{"formula": "F5RbTi", "sg": "Pmma, no. 51", "xc": "r²SCAN", "electronic permittivity": 2.32, "lowest optical vibration at Γ [cm⁻¹]": 25, "highest vibration at Γ, with the longitudinal shift [cm⁻¹]": 756, "lowest polar vibration [cm⁻¹]": 75, "static birefringence": 4.20}
{"formula": "KI2Cl", "sg": "P2/m", "xc": "r²SCAN", "electronic permittivity": 4.27}
{"formula": "Sb2SiO5", "sg": "C2/c", "xc": "r²SCAN", "electronic permittivity": 4.21}
{"formula": "KMo2O8Sc", "sg": "P-3m1, no. 164", "xc": "r²SCAN", "electronic permittivity": 3.13, "lowest optical vibration [cm⁻¹]": 52, "highest vibration at Γ, with the longitudinal shift [cm⁻¹]": 986, "largest principal refractive index": 1.79, "largest principal Born charge of Sc [e]": 5.61}
{"formula": "F6LuNa3", "sg": "P-1, no. 2", "xc": "r²SCAN", "electronic permittivity": 2.04, "lowest optical vibration at Γ [cm⁻¹]": 40, "highest vibration at Γ, with the longitudinal shift [cm⁻¹]": 478}
{"formula": "CsLaCdTe3", "sg": "Cmcm", "xc": "r²SCAN", "electronic permittivity": 5.85}
{"formula": "BLaMoO6", "sg": "P21, no. 4", "xc": "HSE06", "electronic permittivity": 3.64, "lowest optical vibration at Γ [cm⁻¹]": 61, "highest vibration at Γ, with the longitudinal shift [cm⁻¹]": 1474}
{"formula": "AsNaS2", "sg": "C2/c, no. 15", "xc": "PBEsol", "electronic permittivity": 7.64, "lowest optical vibration at Γ [cm⁻¹]": 62, "highest vibration at Γ, with the longitudinal shift [cm⁻¹]": 367, "mean frequency of the polar vibrations [cm⁻¹]": 84}
{"formula": "sulvanite-type Cu3NbSe4", "xc": "r²SCAN", "electronic permittivity": 6.95, "lowest optical vibration at Γ [cm⁻¹]": 77, "highest vibration at Γ, with the longitudinal shift [cm⁻¹]": 320, "polar coupling factor 1/ε∞ − 1/ε0": 0.0054}
{"formula": "O12Rb4SbTa3", "sg": "R-3m, no. 166", "xc": "r²SCAN", "electronic permittivity": 3.95, "lowest optical vibration at Γ [cm⁻¹]": 10, "highest vibration at Γ, with the longitudinal shift [cm⁻¹]": 853, "mean frequency of the polar vibrations [cm⁻¹]": 62}
{"formula": "BiCl4Li", "sg": "P21/c, no. 14", "xc": "r²SCAN", "electronic permittivity": 3.91}
{"formula": "CsUVO6", "sg": "P21/c", "xc": "r²SCAN", "electronic permittivity": 3.79}